Calculations on a Si vacancy near the interface of SiO2 on Si(001) under 1.5% biaxial compression (2.1 Å into the Si from interface 1, at a site bonded to 4 Si) with HISS (remark: one site in one model; the same calculation in HSE06 missed its lab check) yield an E$_{t}$ − E$_{v}$ (+1/0), Si of 0.63 eV and an E$_{t}$ − E$_{v}$ (0/-1), Si of 0.88 eV.
Calculations on an O vacancy near the interface of HfO$_{2}$/SiO$_{2}$ on the (110) surface of Si (Hf-coordinated site (CN = 3) in a-HfO$_{2}$, d = 0.9 Å from interface 2, the first SiO$_{2}$/HfO$_{2}$ junction) with r²SCAN (remark: one site in one model; a metastable level in HSE06; a lower structure may be missing; the same calculation in HSE06 missed its lab check) yield an E$_{t}$ − E$_{v}$ (+2/+1), Si of 0.49 eV.
With HISS, we obtain for an O vacancy with added NH near the interface of Si4O5N2 on Si(001) (0.3 Å into the amorphous Si4O5N2 from interface 1) (remark: one site in one model; one charge is only metastable; the passivant doesn't stay bonded at the defect; its rebonding leaves an atom further out short of a bond; the same calculation in HSE06 missed its lab check) an E$_{t}$ − E$_{v}$ (0/-2), Si of 2.77 eV.